Computed values

When Mn2Fe3Tl4 (P-3m1) (at 12 GPa) is calculated with r²SCAN, the net magnetization is 1.7 μ_B/atom.

We ran r²SCAN on ScRh₅Sb (P4/mmm, tetragonal) and found that its V/N is 16 Å3/atom.

When TiPt₃Se₆Te₂ (P3m1, trigonal) is calculated with PBEsol+DMFT, the maximum long-time d-shell magnetic moment in the paramagnetic phase is 0.229 Bohr magnetons, the largest instantaneous d-shell magnetic moment is 1.472 Bohr magnetons and the ratio of the quasiparticle effective mass to the band mass is 1.175.

We ran PET-OMat-S+D3(BJ) (machine-learned potential) on Rb₂LaSbTe₃S (Pm, monoclinic) and found that its incompressibility is 26 GPa.

When ZrNbMo₂Cr₄C₄ (I4mm, tetragonal) is calculated with r²SCAN, the V/N is 12 Å3/atom.

When Ca2CdSbBi (Cmc21) is calculated with MACE-MPA-0 (machine-learned potential), the lowest zone-center optical phonon frequency (negative if imaginary) is 37.53 1/cm.

When FeCoSn₄ (I422, tetragonal) is calculated with optB86b-vdW, the V/N is 18 Å3/atom.

We ran GGA-PBEsol on Ge₂Sn₇C₃ (Cm, monoclinic) and found that its V/N is 21 Å3/atom.

When Ti₅Al₁₁ (P4mm, tetragonal) is calculated with OFR2, the DOS near E_F (about ±0.4 eV) is 0.459 states/eV per atom.

When LaInGeN₂O₂ (P3m1, trigonal) is calculated with GGA-PBEsol, the lowest zone-center optical phonon frequency (negative if imaginary) is 76.22 1/cm.

We ran GGA-PBEsol on Fe₄NiGa₅ (P4/mmm, tetragonal) and found that its V/N is 12 Å3/atom.

When ordered In₀.₂Ga₀.₈As (Cm, monoclinic) is calculated with revPBE0, the theoretical bandgap is 1.6 eV. Experiment gives In0.2Ga0.8As (alloy, F-43m) a band gap of 1.13 eV (film, 300 K, direct, epitaxial single crystal on (100) GaAs, n = 1e17 to 1e18 cm-3, electroreflectance).

We ran PET-OMat-S (machine-learned potential) on MnCoC₂ (Pm, monoclinic) and found that its incompressibility is 201 GPa.

When ordered Sr₀.₅Ca₀.₅Cu₂O₃ (P2₁/m, monoclinic) is calculated with SevenNet-l3i5 (machine-learned potential), the incompressibility is 52 GPa.

We ran PET-OMat-S (machine-learned potential) on UPd₂Si₂ (I4/mmm, tetragonal) and found that its incompressibility is 136 GPa.

When Al₇P₆Sb (Cm, monoclinic) (uniaxial [010] strain of -0.75%) is calculated with GLLB-SC, the theoretical min. direct gap is 1.173 eV.

When Fe₅GaIn₂ (P4/mmm, tetragonal) (under an applied pressure of 15 GPa) is calculated with PBEsol+DMFT, the maximum long-time d-shell magnetic moment in the paramagnetic phase is 2.552 Bohr magnetons and the largest instantaneous d-shell magnetic moment is 2.758 Bohr magnetons.

When Pb₂Nb₂O₇ (C2/m, monoclinic) is calculated with r²SCAN, the V/N is 18 Å3/atom.

When InGa6P3As4 (R3m) (+1% biaxial strain in the (0001) plane) is calculated with r²SCAN, the cell length a is 4.027 angstrom, the cell length c is 68.13 angstrom, the mass per unit volume is 4.820 g cm⁻³, the mean distance to the closest neighbouring atom is 2.416 angstrom, the shortest P–X distance (X in the first shell) is 2.353 angstrom and the distance from phosphorus to the furthest atom in its first coordination sphere is 2.506 angstrom.

When ordered Zn₀.₅Hg₀.₅S (P2₁/m, monoclinic) is calculated with LDA, the theoretical bandgap is 0.7 eV.

When Mg₆SSe₂Te₃ (Pm, monoclinic) is calculated with r²SCAN, the average electron effective mass is 0.26 m₀.

When Li₂CdSTe (P3m1, trigonal) is calculated with HSE, the cell length a is 4.302 angstrom, the cell length c is 6.980 angstrom, the mass per unit volume is 4.244 g cm⁻³, the mean distance to the closest neighbouring atom is 2.624 angstrom, the shortest Cd–X distance (X in the first shell) is 2.518 angstrom and the distance from cadmium to the furthest atom in its first coordination sphere is 2.803 angstrom.

When Fr₂NiH₄ (I4/mmm, tetragonal) is calculated with r²SCAN, the average electron effective mass is 0.51 m₀.

When Mg₄LaAl₃ (P4/mmm, tetragonal) (using the Mg₄LaGa₃ cell parameters) is calculated with r²SCAN, the mean distance to the closest neighbouring atom is 2.756 angstrom and the average distance from the Al site to the atoms in its nearest-neighbour shell is 2.690 angstrom.